Simulation summary

Calculations on O6SeTe (space group P2_1/c) with DFT-PBE yield a TeO3–SeO3 mixing energy (Pnma endmembers as reference) of 6.979 meV/atom.
With DFT-PBE, we obtain for O12Se3Te (space group P-1) a TeO3–SeO3 mixing energy (Pnma endmembers as reference) of 11.54 meV/atom.